Calculations on a surface W atom (bonded to H and 10 W; level with the adsorbate-free surface's top heavy atom; one of 2 alike) beside reacted HBr (split into Br (on W) and H (on W)) on clean W(110) surface (coverage = 0.88/nm2) with RPBE ΔSCF on r2SCAN+rVV10 geometries (remark: its lab check passed, but had no case like this; other products may be lower) yield a W 4f7/2 BE (vs. E_F, one-point calibration to experiment) of 31.21 eV and a XPS chemical shift of W 4f7/2 from the substrate component of -0.19 eV.